| Compound | Symmetry | System | Method | Result |
|---|---|---|---|---|
| 3R-NbSe2 | R3m | Ta substituting for Nb, 14.3% Ta | PBEsol+DMFT | largest persistent d-electron local moment in the paramagnet 0.275 μB; largest instantaneous d-shell moment m_inst 1.713 μB |
| RuCu4Au4 | I4/mmm | - | r2SCAN | magnetic moment 0.17 μB per atom |
| In6ReO12 | R-3, no. 148 | H_i^{×}, 38-atom supercell | r2SCAN | largest host-atom relaxation distance 0.325 Å |
| MoIr3 | P63/mmc | Y substituting for Mo, 1 in 6 | HSE06 | DOS near EF (about ±0.4 eV) 0.417 states/eV per atom |
| Ga3P2As | C2/m | (100) surface, 11.8 Å film | r2SCAN | theoretical min. direct gap 1.111 eV |
| MgV4AlC2 | P-6m2, no. 187 | - | PBEsol | heat of formation -0.44 eV/atom |
| ordered Cd0.5Hg0.5Te | P3121, no. 152 | V_Te^{×}, 36-atom cell, μi = μi(pure element) | r2SCAN | ΔEf 1.28 eV |
| Ba2PtCu | R3m | Zr substituting for Ba (site 1 of 2), 1 in 14 | PBEsol | substitutional energy 1.05 eV |